Simulation summary

DLPNO-CCSD(T)/CBS//B3LYP-D4 plus ωB97M-V/SMD solvation predicts that Si–Si bond breaking by F⁻ attack on SiF3-SiH3 in water (cluster model for Si) (1 M etchant, 3 more waters treated explicitly, associative channel) (remark: this method missed its lab check; no saddle was found, so a constrained structure stands in for it; in ωB97M-V/SMD it lies below a neighboring minimum, so is no barrier from that side) has a Gibbs free energy of the first transition state (Si-F bond formation) relative to the separated reactants at 25 °C of 35.2 kJ/mol.

LAK on r2SCAN geometries gives an In atom (neighbours O at 2.07, 2.09, 2.12, 2.17 and 2.28 Å; nearest metal Zn at 3.08 Å; 7.76 Å from the defect) at an O vacancy (charge +1; the missing O was bonded to 2 In, 1 Ga and 1 Zn; nearest metals Ga at 1.9 Å, Zn at 2.4 Å, In at 2.7 Å, In at 2.8 Å and Zn at 3.4 Å) in underdense amorphous InGaZnO4 of density 4.75 g/cm³ (remark: not checked against measurements; a learned potential made the glass; the isotropic part lacks core polarization; this form is never the stable one in HSE06) an A_iso(¹¹⁵In) of 56.4 MHz, a ¹¹⁵In HFCC (smallest-magnitude principal component) of 55.6 MHz, a second-strongest principal hyperfine coupling to the indium-115 nucleus of 56.2 MHz and a ¹¹⁵In A-tensor principal value (largest by absolute value) of 57.5 MHz.

rev-vdW-DF2 predicts that CH3C/Mo5Si3(110) adlayer system with Si termination (surface cell area 1.01 nm²) has a work function at an adsorbate density of 1.0 nm⁻² of 4.73 eV, a Bader net charge per adsorbed species (mean) at 1.0/nm² of -1.05 e, a work function at an adsorbate density of 3.0 nm⁻² of 4.39 eV, a Bader net charge per adsorbed species (mean) at 3.0/nm² of -1.04 e, a work function at an adsorbate density of 4.0 nm⁻² of 4.16 eV and a Bader net charge per adsorbed species (mean) at 4.0/nm² of -1.30 e.

r2SCAN+rVV10 gives one CO molecule in amorphous SiOCN (hydrogen content 11 at.%, cell composition Si40O40N18C10H14) (transition state, bottleneck of one cell, ring atoms: 7 Si, 2 N and 5 O, center to nearest atom of unperturbed glass: 1.76 Å, shortest contact: 2.35 Å for C–O) (remark: the glass is a bond-switching model; for the intact gas, which may also react with the glass) a highest harmonic vibrational wavenumber of the guest in the rigid glass of 2130 cm^-1, a harmonic wavenumber ν̃ of the 2nd highest guest mode in a rigid glass matrix of 350 cm^-1, a 3rd highest harmonic eigenfrequency of the guest with the glass immobilised of 340 cm^-1, a 4th highest harmonic frequency from the guest-only partial Hessian of 240 cm^-1 and a 5th highest harmonic frequency from the guest-only partial Hessian of 180 cm^-1.